Formula	Symmetry	System	Theory	Remark	Result	measured
CoLaBC	#129	neutral C self-interstitial, 32-site supercell, all Δμ = 0 relative to the elemental phases	PET-OMat-S (machine-learned potential)	-	energy of formation -0.11 eV	-
FeMnGe	#59	(010) facet, 5.7 Å thick film	HSE12s	-	calculated band-gap energy 0.00 eV	-
Rh2SrO6	#162	-	MACE-MPA-0 (machine-learned potential)	-	Hill shear modulus 31.20 GPa; E_VRH 83.00 GPa; C11 166.9 GPa; C12 79.30 GPa; C13 50.02 GPa; C33 90.05 GPa	-
hexagonal GaInO3	#194	Sc dopant on a Ga site, substituted fraction x = 1/6	DFT-HSE06	-	calculated width of the largest electronic gap close to E_F 3.517 eV; calculated electronic gap between occupied and empty levels 3.517 eV	undoped GaInO3 (β-Ga2O3 type, C2/m): band gap 3.3 eV (approximate)
ThPo2Br2	C2/m	-	PET-MAD-S 1.6 (machine-learned potential)	without LO-TO splitting	highest optical phonon frequency at Γ 170 1/cm	-
Al8Ir2Ge	#12	(010) facet, 7.1 Å thick film	rev-vdW-DF2	-	density of states within about 0.2 eV of the Fermi energy 0.370 states/eV per atom	-
Mo3VNb	#63	(001) facet, 8.8 Å thick film	DFT-r2SCAN	-	work function 4.49 eV	-
Ca2MgNi2	Immm	-	DFT-PBEsol	-	calculated band-gap energy 0.00 eV	-